Computed values

Al2NP (P3m1, #156), (11-20) surface, thickness t = 5.2 Å; DFT-HSE06; E_vac − E_VBM: 5.90 eV
KSn2AsBr2 (P-6m2), (11-20) surface, 8.3 Å film; DFT-PBEsol; E_vac − E_VBM: 4.04 eV
W2TiMoSe8 (Pmm2, #25); PET-MAD-S 1.6 (machine-learned potential) (remark: doubtful: it includes the strain energy of another functional's geometry); formation energy referenced to the Pmma phases of WMoSe4 and WTiSe4: 0.257 meV per atom
Li3YBi2 (P-3m1, #164), (10-10) surface, thickness t = 8.1 Å; DFT-PBE; E_vac − E_CBM: 3.30 eV